DFT results

Compound & System & Method & Remark & Switching barrier [meV per 8-atom cell] \\
\hline
1L-NbOCl2 in the NbOI2-type phase & biaxial strain ε = +2%, uniform polarization switching, fixed cell & GGA-PBEsol & not checked against measurements & 75.76 \\
1L-NbOBr2 in the NbOI2-type phase & biaxial strain ε = +2%, uniform polarization switching, fixed cell & r²SCAN+rVV10 & not checked against measurements & 73.43 \\
an NbOI2-type monolayer of NbOI2 & at +2% biaxial strain, uniform polarization reversal at fixed lattice & LDA & not checked against measurements & 12.48 \\